| Crystal | Symmetry | Functional | Bulk elastic modulus [GPa] |
|---|---|---|---|
| orthorhombic Al1 Ga1 In2 Sb4 | Amm2 | MACE-MPA-0 (machine-learned potential) | 46 |
| ScCu2Zn | P4/mmm | DFT (PBEsol) | 112 |